Simulation summary

| formula | symmetry | system | method | remark | result |
|---|---|---|---|---|---|
| Co | - | (111)-oriented slab, about 8 Å thick, with Ni for the outermost Co | LDA | - | density of states within about 0.2 eV of the Fermi level 1.448 states/eV per atom; spin polarisation near the Fermi level -76.48 %; largest spin moment on one atom 1.675 μB |
| Li2Mg | Cmcm | - | PBE | - | density of states within about 0.2 eV of the Fermi level 0.488 states/eV per atom |
| RuFe2Ni (110) surface | P4/mmm | 4.2 Å film | AM05 | - | density of states within about 0.2 eV of the Fermi level 1.673 states/eV per atom; spin polarisation near the Fermi level 0.21 %; largest spin moment on one atom 2.995 μB |
| TaSiC2 | R3m | - | PBEsol | - | density of states within about 0.2 eV of the Fermi level 0.394 states/eV per atom; mean Fermi velocity 3.639 10⁵ m/s |
| CoCu | R-3m | - | AM05 | - | density of states within about 0.2 eV of the Fermi level 1.024 states/eV per atom; mean Fermi velocity 3.307 10⁵ m/s; spin polarisation near the Fermi level -65.39 %; largest spin moment on one atom 1.560 μB |
| TaW (010) surface | Cmmm | 9.3 Å film | RPBE | - | density of states within about 0.2 eV of the Fermi level 0.817 states/eV per atom |
| MnFe3 | P-6m2 | (11-20) surface, 4.9 Å film | LDA | doubtful | density of states within about 0.2 eV of the Fermi level 1.863 states/eV per atom |
| ordered Zr0.5Ti0.5Si2 (010) surface | Amm2 | 9.0 Å film | r2SCAN | - | density of states within about 0.2 eV of the Fermi level 0.482 states/eV per atom |
| TaW2 (001) surface | Fmmm | 6.8 Å film | rev-vdW-DF2 | - | density of states within about 0.2 eV of the Fermi level 0.941 states/eV per atom |
| B20 NiSi | P213 | (001) surface, 9.0 Å film | WC | - | density of states within about 0.2 eV of the Fermi level 0.354 states/eV per atom |
| Ni3S2 (10-11) surface | R32 | 12.2 Å film | r2SCAN | - | density of states within about 0.2 eV of the Fermi level 0.519 states/eV per atom |
| TiTaC2 (11-20) surface | R-3m | 6.2 Å film | PBEsol | - | density of states within about 0.2 eV of the Fermi level 0.579 states/eV per atom |
| Ti2PtNiSi2 (010) surface | P21/m | 7.4 Å film | WC | - | density of states within about 0.2 eV of the Fermi level 0.841 states/eV per atom |
| HfZrN | Pmn21 | - | PBE | - | density of states within about 0.2 eV of the Fermi level 0.455 states/eV per atom |
| ZrNbC2 | R-3m | - | PBEsol | - | density of states within about 0.2 eV of the Fermi level 0.314 states/eV per atom; mean Fermi velocity 6.306 10⁵ m/s |
| NiTi2 | - | (111)-oriented slab, about 10 Å thick, with Ta for the outermost Ti | WC | - | density of states within about 0.2 eV of the Fermi level 1.898 states/eV per atom; spin polarisation near the Fermi level 5.42 %; largest spin moment on one atom 0.141 μB |
| beta-MoB | Cmcm | (001) surface, 4.6 Å film | r2SCAN | - | density of states within about 0.2 eV of the Fermi level 0.725 states/eV per atom |
| CoNi2Si6 (100) surface | Immm | 3.8 Å film | LDA | doubtful | density of states within about 0.2 eV of the Fermi level 0.305 states/eV per atom |
| Ge (10-11) surface | P63/mmc | 9.3 Å film | vdW-DF2 | - | density of states within about 0.2 eV of the Fermi level 0.404 states/eV per atom |
| hcp Y (10-10) surface | - | 9.3 Å film | PBE | - | density of states within about 0.2 eV of the Fermi level 1.952 states/eV per atom |
| Ti2MnCo (110) surface | P4/mmm | 4.2 Å film | PBE | doubtful | density of states within about 0.2 eV of the Fermi level 1.420 states/eV per atom |
| Nb2CN | P-3m1 | - | LDA (VWN) | - | density of states within about 0.2 eV of the Fermi level 0.423 states/eV per atom; mean Fermi velocity 4.577 10⁵ m/s |
| SnMoSSe3 | Cm | sheet, 1 layer | LDA | doubtful | density of states within about 0.2 eV of the Fermi level 0.378 states/eV per atom |
| MgLuLi2 (110) surface | Fm-3m | 7.5 Å film | WC | - | density of states within about 0.2 eV of the Fermi level 1.057 states/eV per atom |
| Cu3Au-type TiPt3 (111) surface | - | 6.8 Å film | PBEsol | - | density of states within about 0.2 eV of the Fermi level 0.687 states/eV per atom |
| ZrNb3C2N2 | P3m1 | - | r2SCAN | - | density of states within about 0.2 eV of the Fermi level 0.369 states/eV per atom |
| Co3Au | Pm-3m | (111) surface, 4.2 Å film | PBE | doubtful | density of states within about 0.2 eV of the Fermi level 0.642 states/eV per atom; spin polarisation near the Fermi level -47.12 % |
| TiVSi4 (110) surface | F222 | 6.1 Å film | revPBE | - | density of states within about 0.2 eV of the Fermi level 0.865 states/eV per atom |
| TiIn (11-20) surface | P-6m2 | 9.3 Å film | r2SCAN | - | density of states within about 0.2 eV of the Fermi level 0.650 states/eV per atom; spin polarisation near the Fermi level -9.45 %; largest spin moment on one atom 1.158 μB |
| WP2 (010) surface | Cmc21 | 22.3 Å film | r2SCAN | - | density of states within about 0.2 eV of the Fermi level 0.248 states/eV per atom |
| PdSe2 (100) surface | Pa-3 | 9.3 Å film | PBEsol | - | density of states within about 0.2 eV of the Fermi level 0.411 states/eV per atom |
| D022-TiGa3 (100) surface | - | 9.5 Å film | PBEsol | - | density of states within about 0.2 eV of the Fermi level 0.735 states/eV per atom |